## diamond cubic Si, interstitial scandium atom, most stable geometry for each charge state
DD-r²SCAN results
isotropic elastic dipole in charge state +3 with the Fermi level at the VBM (positive for lattice expansion): 11.1 eV

## B2 NiAl, ruthenium-for-aluminum substitution
RPBE results
remark: not checked against measurements
one third of the trace of the isotropic elastic dipole tensor, Tr(P)/3 (positive if the defect expands the lattice): 1.4 eV

## B2 RuAl (Pm-3m), Li on Al's site
DFT (PBEsol) results
remark: not checked against measurements
one third of the trace of the isotropic elastic dipole tensor, Tr(P)/3 (positive if the defect expands the lattice): -2.2 eV